crystal & space group & theory & alloy formation enthalpy from the Pm parent compounds InGaAl2N4 and InGaAl2P4 [meV per atom] \\
\hline
InGaAl2PN3 & Pm & MACE-MPA-0 (machine-learned potential) & 186.0 \\